r2SCAN on r2SCAN+rVV10 geometries gives a surface W atom (bonded to H and 10 W, and to C of the adsorbate; level with the adsorbate-free surface's top heavy atom) beside intact adsorbed pyridine on bare W(110) (coverage 0.88 per nm²) a Bader charge of W (ground state) of 0.12 e and a Bader charge of W (with the core hole, counting its charge) of -0.47 e.